First-principles data

compound; symmetry; case; method; quadrupole coupling eQVzz/h of ⁶⁹Ga [MHz]; net spin on the atom (in its Voronoi cell) [electrons]
wurtzite GaN; P63mc; boron–iron defect pair (B_Ga–Fe_Ga), charge -1, spin 2, about C1 symmetry, nucleus: Ga with 4 N at 1.91 to 2.00 Å, 3.09 Å from the atom with the most spin; r²SCAN on HSE06 geometries; -16.0; 0.004
beta-Ga2O3; -; tin–vacancy defect pair (Sn_Ga–V_Ga), charge 0, spin 1, on the Ga site with 4 O at a mean 1.84 Å and the Ga site with 4 O at a mean 1.84 Å, about C2h symmetry, nucleus: Ga with 4 O at 1.82 to 1.86 Å, 4.28 Å from the atom with the most spin, mean of 2 alike; DD-PBE0 on HSE06 geometries; 15.5; 0.000